Simulation summary

- VW6MnZn8Al16 in P2/m, #10: r2SCAN+rVV10 volume 14.4 Å³ per atom
- Na4Lu3In(P2S6)4 in R3, #146: r²SCAN electronic permittivity by r2SCAN 4.90
- Li6Mg5Ni14Cu4Bi16 in R-3m, (0001) surface: r²SCAN (remark: on (0001), next to Ni) energy of H2's fragments side by side in r2SCAN -0.10 eV
- (011)-oriented Mo3N surface in Amm2, #38: r²SCAN surface energy 2.76 J/m²
- Sr2MnTiO6 in Fm-3m, #225: r2SCAN+rVV10 volume 11.3 Å³ per atom
- Ba2VF6 in P21/c: r2SCAN+U bulk modulus 40 GPa
- ScTi2VO6 in R-3: r²SCAN (remark: the magnetic order is undecided) largest atomic moment 1.92 μB, magnetisation 0.00 T
- CdZn4Te5 in P3m1: HSE06 with spin-orbit coupling where it matters, averaged at 300 K, over all directions mean hole mass in HSE06 0.42 mₑ
- ordered PdIn0.5Ga0.5 in P4/mmm, #123: r²SCAN volume 16.0 Å³ per atom
- (111)-oriented TaMnSb surface in F-43m, #216: r²SCAN surface energy 1.77 J/m²
- MgHf2TiN4 in P-6m2, (0001) surface: r²SCAN surface energy 1.82 J/m²
- Ba2P2Se6 (barium hexaselenohypodiphosphate) in P21/c, #14: an estimate of Ce³⁺'s light (r2SCAN+U ΔSCF and a learned potential's force constants) estimated Stokes shift of Ce³⁺ 0.33 eV, estimated width of each of Ce³⁺'s two emission bands at 300 K 220 meV
- ordered BeTe0.5Se0.5 in Pna21, #33: a search for surface states (r2SCAN) (remark: may differ on a face or cut of like energy) calculated part of the gap that surface states fill 0.25 eV, calculated reach of filled surface states into the gap 0.00 eV, calculated reach of empty surface states into the gap 0.25 eV
- Ca4Al2Sb2Se3 in R-3m, #166, neutral Se vacancy, Se-rich chemical potentials: r²SCAN formation energy 5.16 eV
- ordered Mg0.75Zn0.25Te in P-43m, #215, Li replacing Mg: r2SCAN+rVV10, against HSE06's band edges defect's deepest level, from the nearer band edge 0.58 eV, defect's acceptor level, above the valence-band top 0.58 eV
- Fe4SnSb in P-62m, #189: r²SCAN largest atomic moment 2.74 μB, magnetisation 1.09 T, size of the spin polarisation at Fermi level 18 %, lead of parallel spins over the best other order 23 meV per magnetic atom